DFT results

Formula, Symmetry, Case, Functional, Result
SrRuFeO6, P312, -, DFT (r2SCAN), lattice parameter a 5.011 Å; length of lattice vector c 5.424 Å
CdGaBiTe, Cm, -, SevenNet-l3i5 (machine-learned potential), volume 35.0 Å³/atom
ScBiO3, Pnma, "(1 0 0) surface plane, slab thickness = 5.8 Å", DFT (PBEsol), VBM depth below vacuum 5.45 eV
Pt3SeTe5, P31m, -, hybrid DFT (HSE06), mean density of states in a window of roughly ±0.4 eV centred on EF 0.251 states/eV per atom